Calculated properties

With r2SCAN meta-GGA, we obtain for HgSO4 (Pmn21) a calculated Eg (direct) of 2.40 eV.